Q: What does r2SCAN meta-GGA give for the intrinsic Frank partial in InAs (F-43m, cubic) (partial with b = 1/3⟨111⟩ bounding a (111) stacking fault, ξ ∥ ⟨110⟩, lowest-energy core of those found, dipole supercell with cores 16 Å apart) (remark: not checked against measurements)?
A: The lowest Voronoi volume change per atom with respect to the bulk, As core is -6.8 % and the maximum Voronoi volumetric strain of an atom at the As core, relative to bulk is 10.1 %.

Task: estimate the RPBE ΔSCF on r2SCAN+rVV10 geometries result for a Cl atom (in Cl4Ta; bonded to Ta, and to W of the surface; one of 3 alike) of reacted TaCl5 (split into Cl4Ta (on W) and Cl (on W)) on W(110) (clean surface) (at a coverage of 0.88/nm²) (remark: its lab check passed, but had no case like this; other products may be lower).
Answer: Cl 2p3/2 core-level binding energy (CLBE, Fermi-level reference, aligned to one measured peak) 198.99 eV